Calculated properties

non-crystalline In–Ga–Zn oxide with [In]:[Ga]:[Zn] = 1:2:1, Ga atom (neighbours O at 1.86, 1.87, 1.88 and 1.93 Å; nearest metal Ga at 2.89 Å; 2.59 Å from the defect) at an O vacancy (charge +2; the missing O was bonded to 1 In and 2 Ga; nearest metals Ga at 2.0 Å, In at 2.4 Å, Ga at 2.6 Å, Zn at 2.6 Å and In at 3.2 Å) by HSE06 on r2SCAN geometries (remark: such values missed their lab check; a learned potential made the glass; includes a lasting rearrangement of the glass) -> quadrupole coupling C_Q of ⁷¹Ga 29.6 MHz, field-gradient asymmetry η 0.76
non-crystalline In–Ga–Zn oxide with [In]:[Ga]:[Zn] = 2:1:1, Ga atom (bonded to 4 O; 2.57 Å from the defect) at an O vacancy (charge +2; the missing O was bonded to 1 In and 2 Ga; nearest metals In at 2.0 Å, Ga at 2.6 Å, Ga at 2.7 Å, Zn at 3.1 Å and Zn at 3.3 Å) by HSE06 on r2SCAN geometries (remark: such values missed their lab check; a learned potential made the glass; the sign means little, as η is near 1) -> quadrupole coupling C_Q of ⁷¹Ga -27.7 MHz
non-crystalline InGaZnO4, Ga atom (bonded to 6 O at 1.90 to 2.15 Å), defect-free quenched configuration #4 by LAK on r2SCAN geometries (remark: such values missed their lab check; a learned potential made the glass) -> quadrupole coupling C_Q of ⁷¹Ga -6.5 MHz
amorphous GaZnO_x (Ga/Zn = 5/1), Ga atom (bonded to 4 O; 3.39 Å from the defect) at interstitial H (charge -1; as H on metal; nearest metals Ga at 1.7 Å, Ga at 2.0 Å, Ga at 2.5 Å, Zn at 2.9 Å and Ga at 3.1 Å) by DFT (r2SCAN) (remark: such values missed their lab check; a learned potential made the glass; usually not the lowest form at this charge) -> quadrupole coupling C_Q of ⁷¹Ga -15.9 MHz, field-gradient asymmetry η 0.67
non-crystalline In–Ga–Zn oxide with [In]:[Ga]:[Zn] = 2:3:1, Ga atom (bonded to 5 O; 2.40 Å from the defect) at an O vacancy holding two H (charge +2; as one H on metal and a hydroxyl; the missing O was bonded to 1 In and 2 Ga; nearest metals Ga at 2.0 Å, In at 2.0 Å, Ga at 2.5 Å, Zn at 3.5 Å and Ga at 3.5 Å) by HSE06 on r2SCAN geometries (remark: such values missed their lab check; a learned potential made the glass) -> quadrupole coupling C_Q of ⁷¹Ga -15.2 MHz
non-crystalline Ga2O3, Ga atom (bonded to 5 O; 3.68 Å from the defect) at an O vacancy (charge 0; the missing O was bonded to 3 Ga; nearest metals Ga at 1.5 Å, Ga at 1.6 Å, Ga at 2.5 Å, Ga at 3.3 Å and Ga at 3.3 Å) by DFT (r2SCAN) (remark: such values missed their lab check; a learned potential made the glass) -> quadrupole coupling C_Q of ⁷¹Ga -20.7 MHz, field-gradient asymmetry η 0.77
non-crystalline In–Ga–Zn oxide with [In]:[Ga]:[Zn] = 1:3:2, Ga atom (bonded to 4 O; 3.11 Å from the defect) at an O vacancy (charge 0; the missing O was bonded to 1 In, 1 Ga and 1 Zn; nearest metals Zn at 1.5 Å, Ga at 1.6 Å, In at 2.5 Å, Ga at 3.1 Å and Ga at 3.1 Å) by HSE06 on r2SCAN geometries (remark: such values missed their lab check; a learned potential made the glass) -> quadrupole coupling C_Q of ⁷¹Ga 17.1 MHz
non-crystalline In–Ga–Zn oxide with [In]:[Ga]:[Zn] = 2:2:1, Ga atom (bonded to 4 O; 3.45 Å from the defect) at interstitial H (charge -1; as a hydroxyl; nearest metals Ga at 2.4 Å, In at 2.6 Å, In at 2.7 Å, In at 3.2 Å and In at 3.2 Å) by HSE06 on r2SCAN geometries (remark: such values missed their lab check; a learned potential made the glass; metals trap two of the electrons, and in HSE06 such forms are almost never as stable as charge +1; includes a lasting rearrangement of the glass) -> quadrupole coupling C_Q of ⁷¹Ga -18.8 MHz
non-crystalline In–Ga–Zn oxide with [In]:[Ga]:[Zn] = 2:1:2, Ga atom (bonded to 4 O; to 5 O without the defect; 3.35 Å from the defect) at an O vacancy holding one H (charge -1; as H on metal; the missing O was bonded to 1 In, 1 Ga and 2 Zn; nearest metals Ga at 1.5 Å, In at 1.9 Å, Zn at 2.2 Å, In at 3.0 Å and In at 3.6 Å) by HSE06 on r2SCAN geometries (remark: such values missed their lab check; a learned potential made the glass; metals trap two of the electrons, and in HSE06 such forms are almost never as stable as charge +1) -> quadrupole coupling C_Q of ⁷¹Ga -21.1 MHz
amorphous InGaO_x (In/Ga = 1/5), Ga atom (bonded to 4 O; 3.44 Å from the defect) at an O vacancy holding one H (charge +1; as H on metal; the missing O was bonded to 1 In and 2 Ga; nearest metals Ga at 1.8 Å, In at 2.2 Å, Ga at 2.3 Å, Ga at 3.4 Å and Ga at 3.7 Å) by LAK on r2SCAN geometries (remark: such values missed their lab check; a learned potential made the glass) -> quadrupole coupling C_Q of ⁷¹Ga 15.9 MHz
non-crystalline In–Ga–Zn oxide with [In]:[Ga]:[Zn] = 4:1:1, Ga atom (bonded to 4 O; to 5 O without the defect; 2.87 Å from the defect) at an O vacancy holding one H (charge +1; as H on metal; the missing O was bonded to 2 In and 1 Ga; nearest metals In at 2.0 Å, In at 2.2 Å, Ga at 2.9 Å, In at 3.3 Å and In at 3.9 Å) by DFT (r2SCAN) (remark: such values missed their lab check; a learned potential made the glass; includes a lasting rearrangement of the glass) -> quadrupole coupling C_Q of ⁷¹Ga -25.0 MHz, field-gradient asymmetry η 0.86
amorphous In-Ga oxide (In:Ga = 1:1), Ga atom (bonded to 4 O; 3.07 Å from the defect) at an O vacancy (charge +2; the missing O was bonded to 2 In and 1 Ga; nearest metals In at 2.2 Å, In at 2.4 Å, Ga at 2.8 Å, Ga at 3.1 Å and Ga at 3.4 Å) by LAK on r2SCAN geometries (remark: such values missed their lab check; a learned potential made the glass; includes a lasting rearrangement of the glass) -> quadrupole coupling C_Q of ⁷¹Ga 17.2 MHz
non-crystalline In–Ga–Zn oxide with [In]:[Ga]:[Zn] = 1:3:6, Ga atom (neighbours O at 1.84, 1.88 and 1.93 Å; H at 1.56 Å; nearest metal Zn at 3.02 Å; 1.56 Å from the defect) at an O vacancy holding one H (charge -1; as H on metal; the missing O was bonded to 2 Ga and 2 Zn; nearest metals Ga at 1.8 Å, Ga at 2.2 Å, Zn at 2.4 Å, Zn at 2.6 Å and Zn at 2.9 Å) by DFT (r2SCAN) (remark: such values missed their lab check; a learned potential made the glass; metals trap two of the electrons, and in HSE06 such forms are almost never as stable as charge +1; the sign means little, as η is near 1) -> quadrupole coupling C_Q of ⁷¹Ga -17.9 MHz, field-gradient asymmetry η 0.94